DFT (LDA) run on tetragonal (P42/nmc) Hf0.5Zr0.5O2 with Ga on 6.25% of the cation sites and compensating vacancies on 1.56% of the O sites, clamped to the polar phase's (111) plane at 0% biaxial strain, in its own lowest orientation, one quasi-random Hf15Zr15Ga2O63 cell (remark: not checked against measurements; the tetragonal cell is distorted, and is tetragonal only on average) finished: shortest pseudocubic lattice parameter = 5.008 Å, intermediate pseudo-cubic cell parameter = 5.018 Å, maximum pseudocubic lattice parameter = 5.114 Å
r²SCAN + transition-state theory with r²SCAN vibrations run on AlAu in P2₁/m, 0.2 at.% excess Au, monoclinic angle β = 92° (remark: this method missed its lab check on diffusion in compounds; a lower path may exist) finished: Arrhenius activation energy at 300 °C of the net-transport (not tracer) diffusivity of Al (across (001)) = 1.12 eV, log10 of the net-transport (not tracer) diffusivity of Al in cm²/s at 100 °C (across (001)) = -17.6, log10 of the net-transport (not tracer) diffusivity of Al in cm²/s at 300 °C (across (001)) = -12.3, log10 of the net-transport (not tracer) diffusivity of Al in cm²/s at 400 °C (across (001)) = -10.8, pre-exponential factor D0 for net-transport (not tracer) diffusion of Al across (001) = 0.004 cm²/s, activation volume of the net-transport (not tracer) diffusivity of Al (across (001)) = 0.78 atomic volumes
DFT-r2SCAN run on Cl substituting for Co at the coincidence interface of Si-terminated CoSi2(111) with Ti(0001), substituting for Co 1.6 Å from the interface plane, one solute atom per 0.86 nm², matched at 7:12 surface cells, rotated by 10.9°, Ti strained by -2.2% and -2.2% (remark: not checked against measurements; an idealized interface, with no sites tried inside the Ti; the partner has distorted; a lower, rearranged form isn't counted; the host has moments that may be an artifact; the interface was relaxed in a higher electronic state) finished: energy change on moving the solute from a substitutional site in bulk CoSi₂ to the segregation site = -0.49 eV
PBEsol on rescaled r²SCAN geometries run on silicon in Fd-3m, cleavage fracture on a (111) plane decorated with Pb_Si substitutional defects, 1 Pb per 4 primitive in-plane unit cells (planar density 1.95 × 10¹⁴ cm⁻²), electrically neutral cell, fracture plane between layers initially 2.36 Å apart (remark: not checked against measurements) finished: W_sep(with Pb) − W_sep(pure) per Pb atom for rigid cleavage = -0.72 eV, rigid-block cohesive strength estimated at the separation of maximum traction in r2SCAN = 19.9 GPa, relative change in peak traction compared with the pure crystal, estimated at the r2SCAN peak opening = -6.8 %
transition-state theory on HSE06-D3(BJ)//r²SCAN+rVV10 run on amorphous SiO₂ with 4.1 OH/nm², reaction [C2H3O2]* + Ta(NMe2)5 → NMe2* + [C2H3O2]Ta(NMe2)4 (Ta(NMe2)5 = pentakis(dimethylamido)tantalum) at a full inhibitor layer of acetic acid (bound by AcOH + OH* → C2H3O2* + H2O; 3.4 per nm²), less one molecule per cell,, 1.45 nm² supercell, gas pressure 10 Pa (remark: not checked against measurements; an unconfirmed saddle; one patch of a glass that a learned potential made; the slab has a lower form; with estimated vibrations) finished: decadic logarithm of the rate coefficient in s⁻¹ for reaction out of the adsorbed state at 250 °C = -2.8
DFT-r2SCAN run on amorphous In-Ga-Zn oxide (In:Ga:Zn = 1:4:1), O atom (neighbours Zn at 1.98 Å (which has 4 O), Zn at 1.98 Å (5 O), Ga at 2.13 Å (5 O), In at 2.24 Å (5 O); 3.35 Å from the defect) at an O vacancy (charge +1; the missing O was bonded to 1 In, 1 Ga and 1 Zn; nearest metals Ga at 1.7 Å, In at 2.0 Å, Zn at 2.5 Å, Ga at 3.2 Å and Ga at 3.5 Å) (remark: a learned potential made the glass; this form is never the stable one in HSE06) finished: Ns↑ − Ns↓ in the atom's PAW sphere = 0.005 electrons, p-orbital spin population in the atom's PAW sphere = 0.065 electrons
B2GP-PLYP-D3(BJ)//ωB97X-D3(BJ) run on gas-phase ion-pair formation e⁻ + SiEt3 → SiEt2⁻ + C2H5⁺ + e⁻ (remark: not checked against measurements) finished: thermodynamic threshold energy at 0 K = 10.09 eV
DFT-PBEsol run on Ti- and O-deficient SrTiO₃ perovskite (1 V_Ti and 2 V_O in 4 formula units), minimum-energy configuration among those examined, symmetry P1, at zero applied stress (remark: not checked against measurements) finished: ω_min of the optical phonons at Γ (17-atom cell, nonanalytic term excluded) = 64 1/cm, ω_max(Γ) (optical modes, 17-atom cell, no LO-TO splitting) = 833 1/cm